## Ge2SiN4 [R3m], +1.5% biaxial strain in the (0001) plane, other dimensions held
PET-OMat-S (machine-learned potential) results
energy relative to the unstrained cell: 8.096 meV/atom
mean in-plane stress, positive in tension: 8.665 GPa